First-principles data

| formula | space group | case | theory | remark | result |
|---|---|---|---|---|---|
| zirconium platinum silicide ZrPtSi | Pnma | r2SCAN structure, axes b < a < c | LAK + Boltzmann transport with a constant mean free path | not checked against measurements | orbital MR (B ⊥ I, Bλ = 100 T nm, three-axis average) 4.1 %; orbital MR (B ⊥ I, Bλ = 1000 T nm, three-axis average) 150 %; longitudinal orbital MR ratio [ρ(B) − ρ(0)]/ρ(0) at Bℓ = 100 T nm, three-axis mean 1.0 %; longitudinal orbital MR ratio [ρ(B) − ρ(0)]/ρ(0) at Bℓ = 1000 T nm, three-axis mean 17 % |
| dissociation step *CNC(CH2)NC → *CH2CNC + *CN on the (111) facet of Ni | - | - | RPBE//rev-vdW-DF2 | not checked against measurements | Δ<sub>r</sub>E for separately adsorbed species 1.30 eV |
| Si | - | complex of substitutional aluminum and cobalt at an interstitial site, charge 0, spin 1, about C3v symmetry, nucleus: Co with 1 Al at 2.42 Å and 9 Si at 2.47 to 2.77 Å, part of the defect and with the most spin | hybrid DFT (HSE06) | transition-metal guests' couplings missed their lab check; the orbital term is left out, and may be large | ⁵⁹Co isotropic hyperfine parameter a -128 MHz; axial hyperfine interaction constant b for Co-59 (A∥ = a + 2b) 6.49 MHz |
| 8 ML MoS<sub>2</sub> in the AbA BcB CaC AbA BcB CaC AbA BcB stacking arrangement | - | sites lettered from the bottom, anions in capitals | r2SCAN+rVV10 | - | interlayer distance between the facing atomic planes of layers 7 and 8 from the bottom 3.096 Å |
| bare CoSi2(111), ending in a Si-Co-Si trilayer | - | C atom (bonded to O and Co; C-O 1.14 Å, C-Co 1.80 Å; one of 2 alike) of intact adsorbed Co(CO)3(NO), coverage 0.91 per nm² | RPBE ΔSCF on r2SCAN+rVV10 geometries | its lab check passed, but had no case like this; at best metastable, as a reacted form is lower | E<sub>B</sub>(C 1s) (E<sub>F</sub> = 0, calibrated to one experimental line) 286.09 eV |
| Al | Fm-3m | isolated [111] nanowire with a diameter of 0.95 nm, made, 31 atoms per repeat | PBEsol on rescaled r2SCAN geometries | this method missed its lab check on elements' work functions | work function 3.87 eV |
| an extra Rh atom in amorphous Si3N4 | - | charge +3, Fermi level at mid-gap, mean over cells' lowest sites | PBEsol on r2SCAN geometries | not checked against measurements; a learned potential made the glass; charge or spin leaves the guest in some cells; the guest binds to a flaw of the glass in some cells | dissolution energy relative to bulk Rh 5.00 eV; E<sub>sol</sub> vs. isolated Rh atom -1.67 eV |
| non-crystalline InGaZnO<sub>4</sub> | - | O atom (bonded to 1 In and 2 Ga; 3.88 Å from the defect) at interstitial H (charge +1; as a hydroxyl; nearest metals Ga at 2.4 Å, Zn at 2.5 Å, Zn at 2.7 Å, Zn at 2.8 Å and Ga at 2.9 Å) | DFT (r2SCAN) | such values missed their lab check; a learned potential made the glass; includes a lasting rearrangement of the glass | ¹⁷O QCC (C_Q) 5.60 MHz; η<sub>Q</sub> 0.40 |
| scission of SiCl<sub>2</sub>I<sub>2</sub>* into SiClI<sub>2</sub>* and Cl* on the (011) face of PtSi terminated by Si (axes b < a < c) | - | - | rev-vdW-DF2 | not checked against measurements; a pose with a barely broken bond is lower; a bond is so stretched that an adsorbate may be little more than its pieces | Δ<sub>r</sub>E for separately adsorbed species -1.88 eV |
| the reaction NH3* → NH2* + H* on Mo(110) precovered with 12.5 CO per nm² | - | 1.12 nm² cell | rev-vdW-DF2 | this method missed its lab check on clean surfaces' barriers; the products may have a lower form, or attract | reverse activation energy relative to the separately adsorbed products 0.87 eV |
| the aqueous cleavage of the Si-N bond of Si(NH2)3-NH2 (a cluster model of silicon nitride) by water (helped by H3PO4) | - | 3 further explicit waters, etchant at 1 mol/L, associative path | r2SCAN-D4/SMD//B3LYP-D4 | this method missed its lab check; in ωB97M-V/SMD it lies below a neighboring minimum, so is no barrier from that side | Gibbs free energy of TS3 (2 H transfers) relative to the separated reactants at 25 °C -36.4 kJ/mol |
| rupture of the silicon–chlorine bond in Si(OSiH<sub>3</sub>)<sub>3</sub>-Cl (a molecular model of SiO<sub>2</sub> with residual chlorine) by the OH⁻ ion in aqueous medium | - | 3 further explicit waters, etchant at 1 mol/L, direct path with no adduct | ωB97M-V/SMD//B3LYP-D4 | this method missed its lab check | E<sub>elec</sub>(RC) rel. to isolated reactants -29.4 kJ/mol; electronic energy of the transition state relative to the separated reactants (Si-O forms and Si-Cl breaks) -37.6 kJ/mol; electronic energy change from the isolated reactants to the product complex -186.9 kJ/mol |
| amorphous oxide of Ga and Zn in the atomic ratio 5:1 | - | Zn atom (bonded to 4 O; to 5 O without the defect; 3.15 Å from the defect) at interstitial H (charge -1; as H on metal; nearest metals Ga at 1.6 Å, Ga at 2.4 Å, Ga at 2.9 Å, Ga at 3.0 Å and Zn at 3.1 Å) | DFT (r2SCAN) | not checked against measurements; a learned potential made the glass; usually not the lowest form at this charge; without the cell's charged background, about 0.2 eV higher per unit of positive charge; with the core hole its sign may differ | initial-state Zn 1s core-level binding energy shift relative to the Zn average in the defect-free film 0.07 eV; initial-state zinc 1s core-electron binding energy minus that of the same atom without the defect 0.08 eV |
| isolated neutral Ne–Mg atom pair | - | lowest electronic state found, the interaction energy over the bare nuclei's repulsion | scalar-relativistic r2SCAN | not checked against measurements | Coulomb screening function at an internuclear distance of 0.8 Å 0.0418; Coulomb screening function at an internuclear distance of 0.9 Å 0.0284; Coulomb screening function at an internuclear distance of 1 Å 0.0190; Coulomb screening function at an internuclear distance of 1.1 Å 0.0126; Coulomb screening function at an internuclear distance of 1.2 Å 0.00847; Coulomb screening function at an internuclear distance of 1.3 Å 0.00575 |
| Ge | - | substitutional bismuth, charge +1, no free-carrier scattering | PBEsol (partly with r2SCAN force constants) + T-matrix and Boltzmann transport | the same calculation in r2SCAN missed its lab check on dopants that give free carriers; the host's gap nearly or wholly closes in this functional | lattice thermal conductivity κ<sub>L</sub> (300 K, 1e17 defects/cm³) 49.8 W/m-K; phononic thermal conductivity at 300 K with 1 × 10¹⁸ defects per cubic centimeter 49.1 W/m-K; phonon thermal conductivity at 300 K and a defect density of 1 × 10¹⁹ cm⁻³ 44.7 W/m-K; lattice thermal conductivity at 300 K for a defect concentration of 1 × 10²⁰ cm⁻³ 31.1 W/m-K; lattice thermal conductivity at 300 K for a defect concentration of 1 × 10²¹ cm⁻³ 13.6 W/m-K |
| amorphous mixed oxide of indium, gallium and zinc in the atomic proportions 4:2:3 | - | O atom (bonded to 3 In and 1 Ga; 2.76 Å from the defect) at an O vacancy holding one H (charge -1; as H on metal; the missing O was bonded to 3 In and 1 Zn; nearest metals In at 1.9 Å, In at 2.2 Å, In at 2.2 Å, In at 2.4 Å and Zn at 2.9 Å) | LAK on r2SCAN geometries | such values missed their lab check; a learned potential made the glass; it may ionize in a larger cell; metals trap two of the electrons, and in HSE06 such forms are almost never as stable as charge +1 | ¹⁷O QCC (C_Q) 1.84 MHz |
| dissociative electron attachment to gas-phase (CH<sub>2</sub>SiH<sub>3</sub>)<sub>2</sub> yielding SiH<sub>3</sub>CHCH<sub>2</sub>SiH<sub>3</sub>⁻ + H | - | parent molecule: 1,4-disilabutane | ωB97M-V//ωB97X-D3(BJ) | not checked against measurements | thermochemical threshold E<sub>th</sub>(0 K) 2.97 eV |
| Si_2O≡Si• center near the interface in model 2 of HfO<sub>2</sub>/SiO<sub>2</sub> on Si(001) | - | 0.6 Å into the Si from interface 4, the lower (001) face of Si against SiO2 | TASK | one site in one model; the same calculation in HSE06 failed its lab check | U_eff (q = 0) 1.07 eV |
| isolated neutral Si–Ar atom pair | - | lowest electronic state found, spin-unrestricted | scalar-relativistic MP2 | unlike r2SCAN's | net unpaired electron count at an internuclear distance of 0.45 Å 2; net unpaired electron count at an internuclear distance of 0.5 Å 2; net unpaired electron count at an internuclear distance of 0.6 Å 2; net unpaired electron count at an internuclear distance of 0.7 Å 2; net unpaired electron count at an internuclear distance of 0.8 Å 2 |
| amorphous In-Ga oxide (In:Ga = 3:1) | - | In atom (bonded to 5 O; to 4 O without the defect; 2.92 Å from the defect) at interstitial H (charge -1; as a hydroxyl; nearest metals In at 2.6 Å, In at 2.8 Å, In at 2.8 Å, In at 2.9 Å and Ga at 3.0 Å) | LAK on r2SCAN geometries | such values missed their lab check, which had only other elements; a learned potential made the glass; the structure isn't a minimum in HSE06; it may ionize in a larger cell; metals trap two of the electrons, and in HSE06 such forms are almost never as stable as charge +1; includes a lasting rearrangement of the glass | nuclear quadrupole interaction constant C_Q(¹¹⁵In) -381 MHz |
| dissociation of adsorbed PF<sub>3</sub> into PF<sub>2</sub>* and F* on Si-terminated t-MoSi<sub>2</sub>(112) (tetragonal) | - | - | harmonic transition-state theory on r2SCAN+rVV10//rev-vdW-DF2 | the same calculation in rev-vdW-DF2 missed its lab check on barriers | log10 of the forward rate constant in s⁻¹ at 200 °C 11.7; log10 of the forward rate constant in s⁻¹ at 300 °C 11.9; log10 of the forward rate constant in s⁻¹ at 400 °C 12.0; log10(k<sub>rev</sub>/s⁻¹) at 300 °C, per site at unit coverages 0.1; log10 of the probability of reaction per surface impingement from the gas at 300 °C -0.6 |
| isolated neutral Mn–Zr atom pair | - | lowest electronic state found, positive if the Zr end is positive | scalar-relativistic r2SCAN | - | net electric dipole at a pair distance of 2 Å 1.57 D |
| reaction Al(CH3CH(CH2)CH3)(dmap)* → Al(CH3CH(CH2)CH3)* + dmap* on Al-terminated θ-CuAl2(001) | - | dmap: 1-dimethylamino-2-propoxide | optB88-vdW//rev-vdW-DF2 | this method puts whole depositions too far uphill | Δ<sub>r</sub>E for separately adsorbed species 0.38 eV |
| Ba-Pd compound BaPd<sub>5</sub> | P6/mmm | r2SCAN structure | DFT (r2SCAN) | - | mean Fermi velocity v<sub>F</sub> 4.06 ×10⁵ m/s |
| electron-attachment-induced fragmentation of an isolated (MgBr<sub>2</sub>)2 cluster into MgBr<sub>2</sub>⁻ and MgBr<sub>2</sub> | - | - | r2SCAN-D4//ωB97X-D3(BJ) | not checked against measurements | thermochemical threshold E<sub>th</sub>(0 K) 0.39 eV |
| CH<sub>3</sub>CH(CH<sub>3</sub>)O(ads) → CH<sub>3</sub>C(CH<sub>3</sub>)O(ads) + H(ads) on Al-terminated Al<sub>3</sub>Ti(110) | - | - | harmonic transition-state theory on r2SCAN+rVV10//rev-vdW-DF2 | the same calculation in rev-vdW-DF2 missed its lab check on barriers | log10 of the forward rate constant in s⁻¹ at 200 °C -2.9; log10 of the forward rate constant in s⁻¹ at 300 °C 0.0; log10 of the forward rate constant in s⁻¹ at 400 °C 2.0; log10(k<sub>rev</sub>/s⁻¹) at 300 °C, per site at unit coverages 8.6 |
| Al<sub>0.75</sub>Sc<sub>0.25</sub>N with 2.08% cation-site In doping in the layered-hexagonal (h-BN-type) phase, layers held planar | - | stress-free, one quasi-random Al35Sc12InN48 cell | r2SCAN+rVV10 | - | ECN(Al) 4.6; d<sub>mean</sub>(Al), bond length 1.970 Å; ECN(Sc) 4.9; d<sub>mean</sub>(Sc), bond length 2.105 Å; ECN(In) 4.7; d<sub>mean</sub>(In), bond length 2.133 Å |
| the gas-phase dissociation PO(OMe)2⁻ → P(OMe)2 + O⁻ | - | - | ωB97M-V//ωB97X-D3(BJ) | not checked against measurements | dissociation energy D_0 6.20 eV |
| reaction RuF* → Ru* + F* on Ru(0001) precovered with 7.9 SiF per nm² | - | 1.02 nm² cell | harmonic transition-state theory on rev-vdW-DF2 | this method missed its lab check on clean surfaces' barriers; the layer has a lower arrangement that the search missed; the barrier may be too high, as the path starts above the reactants' lowest state; counts from the reactant's rearranged layer; the top may be too high, as its layer is in a higher form than the reactant's; the search may have missed a lower arrangement of the layer; a lower path, on which other bonds change too, may exist | log10(k<sub>rev</sub>/s⁻¹) at 300 °C, per site at unit coverages -3.5 |
| C-type Y<sub>2</sub>O<sub>3</sub> | - | complex of oxygen-site fluorine and oxygen-site nitrogen, in its lowest form at each charge | hybrid DFT (HSE06) | not checked against measurements | ΔV<sub>rel</sub> (q = +1, E<sub>F</sub> = E<sub>V</sub>) 4.2 Å^3; relaxation volume in charge state +1 with the Fermi level at the conduction band minimum 8.8 Å^3 |
| bare Cu(111) slab | - | reaction [C6H6N]* + TaCl5 → Cl* + [C6H6N]TaCl4 at a full inhibitor layer of aniline (bound by aniline → C6H6N* + ½ H2; 5.4 per nm²), 1.48 nm² cell | rev-vdW-DF2//r2SCAN+rVV10 | not checked against measurements; a lower path may exist; an inhibitor lifts off the surface, over an unknown barrier; the top may be a constrained point on the way into the layer | apparent activation energy relative to the separated reactants 6.06 eV |
| 1,2,4-triazole adsorbed on Si0.5Ge0.5(100)-(2×1), with one H on each dimer atom | - | coverage 0.82 per nm², intact | ωB97M-V//r2SCAN+rVV10 | not checked against measurements; one random arrangement of the alloy | ΔE<sub>ads</sub> (negative means binding) -0.37 eV |